Computed values

At the HSE06-D3(BJ)//r²SCAN+rVV10 with a ωB97M-V cluster correction level, the reaction Y-O-H* + InMe3 → Y-O-InMe2* + CH4 (next cycle's ligand exchange; following O-H* + YCp3 → O-Y(C5H5)2* + CpH and then O-Y(C5H5)2* + H2O → O-Y(C5H5)(OH)* + CpH and then O-Y(C5H5)(OH)* + H2O → O-Y(OH)2* + CpH; the grafted Y is bonded to three O and one OH of the surface) on α-cristobalite SiO2(101) at a hydroxyl coverage of 4.9 nm⁻² (one OH per silanol Si) (periodic cell with a 1.63 nm² cross section) (remark: r2SCAN+rVV10 missed its lab check on barriers; a surface group had already gained or lost an atom, unlike in the equation; the reference surface relaxed to a lower form; the starting fragment isn't quite the equation's) shows a ΔE‡ relative to the adsorbed reactants of 1.46 eV, a saddle-point energy relative to the reactant asymptote of 0.15 eV and a ΔE‡_rev (adsorbed products → TS) of 1.27 eV.
At the HSE06-D3(BJ)//r²SCAN+rVV10 level, the etch step (*Si)(*SiF)2SiF + Cl(g) → (*Si)(*SiF)SiClF + *SiF• (Cl• breaking the Si-Si chain bond) on F-Si(110) surface with each top Si atom singly terminated (periodic slab with a lateral area of 1.25 nm²) (remark: this method missed its lab check on barriers; a barrierless path may exist; a lower path may exist; any barrier to the etchant's arrival is left out; other bonds change too; semilocal DFT tends to lower or remove radicals' barriers; the saddle covers only a later part of the step; the saddle may be that of another motion) shows a kinetic barrier from the starting point of the reaction pathway of 1.41 eV.
At the RPBE//r²SCAN+rVV10 level, the reaction GeH3SiH3(g) → GeH2SiH3* + H* (dissociative adsorption) at the two atoms of one dimer (bare Ge and bare Ge) on Ge(001)-(2×1) with all other surface sites capped by H (2.56 nm² slab cell) (remark: r2SCAN+rVV10 missed its lab check on barriers) shows an activation energy with respect to the adsorbed reactant of 0.38 eV, a ΔETS with reactants at infinite separation as reference of 0.62 eV, a reverse barrier height Eb,rev of 1.60 eV and an overall kinetic barrier (largest cumulative energy climb between any state and a later one) of 0.62 eV.
According to rev-vdW-DF2//r²SCAN+rVV10, the reaction O-H* + O-Zn(OH)* → (O)2Zn* + H2O (condensation; following O-H* + ZnMe2 → O-ZnMe* + CH4 and then O-ZnMe* + H2O → O-Zn(OH)* + CH4; the grafted Zn is bonded to one O and two OH of the surface) on hydroxylated α-Al2O3(0001) surface bearing 15.3 bridging OH per nm² (periodic cell with a 1.37 nm² cross section) (remark: not checked against measurements) has a reaction barrier of 1.00 eV and a ΔE‡_rev (adsorbed products → TS) of 0.10 eV.
According to rev-vdW-DF2//r²SCAN+rVV10, the etch step (*N)SiCl3 + HF(g) → *NH + SiCl3F(g) (HF breaking the last Si-N back bond; once the site has reacted with 2 HCl) on β-Si3N4(0001) with 6.0 Cl and 6.0 NH per nm² (1.50 nm² cell) (remark: r2SCAN+rVV10 missed its lab check on barriers; a higher saddle may lie on the way; includes the strain of a crowded layer) has a reaction barrier measured from the adsorbed initial state of 0.70 eV, a saddle-point energy relative to the separated-reactant asymptote of 0.45 eV, a ΔE‡_rev (adsorbed products → TS) of 2.36 eV and an overall activation barrier including desorption (largest uphill energy difference from any state to a later one) of 0.70 eV.
At the r²SCAN+rVV10 level, the etch step (*Ge)2SiCl2 → the surface without it + SiCl2(g) (SiCl2 leaving; once the site has reacted with 1 HCl) on (2×1)-reconstructed Si0.5Ge0.5(100) surface with each dimer atom terminated by one chlorine atom (at the Si that starts bonded to Cl at 2.05, Cl at 2.07, Ge at 2.40 and Ge at 2.41 Å, whose 2.41 Å bond breaks, whose 2.40 Å bond breaks, 1.22 nm² cell) (remark: this method missed its lab check on barriers; includes the strain of a crowded layer; one random arrangement of the alloy; the saddle may be that of another motion) shows an E_act of 1.79 eV, an Ea,rev (from an intermediate) of 0.05 eV and an overall activation barrier including desorption (largest uphill energy difference from any state to a later one) of 2.52 eV.
At the rev-vdW-DF2//r²SCAN+rVV10 level, the reaction H2O → OH* + H* (dissociative adsorption) on bare GaAs(110) surface (1.35 nm² slab cell) (remark: r2SCAN+rVV10 missed its lab check on barriers) shows an activation energy with respect to the adsorbed reactant of 1.44 eV, a ΔETS with reactants at infinite separation as reference of 0.64 eV and a reverse barrier height Eb,rev of 0.56 eV.
According to rev-vdW-DF2//r²SCAN+rVV10, the reaction C3H8(g) → CH(CH3)2* + H* (dissociative adsorption; CH(CH3)2 goes to the Ga atom and H to the N atom) at two top atoms that face each other across a trough (bare Ga and bare N) on clean GaN (10-10) (1.32 nm² slab cell) (remark: r2SCAN+rVV10 missed its lab check on barriers) has an activation energy with respect to the adsorbed reactant of 0.79 eV, a ΔETS with reactants at infinite separation as reference of 0.39 eV, a reverse barrier height Eb,rev of 1.34 eV and an overall kinetic barrier (largest cumulative energy climb between any state and a later one) of 0.79 eV.
At the RPBE//r²SCAN+rVV10 level, the reaction OH* + NH3 → NH2* + H2O (surface group's replacement) on hydroxylated m-HfO2(-111) with 2.3 terminal and 2.3 bridging OH per nm² (periodic cell with a 1.31 nm² cross section) (remark: not checked against measurements; no saddle was found; the barrier may be largely the molecule's release from another site) shows a ΔE‡ relative to the adsorbed reactants of 1.50 eV.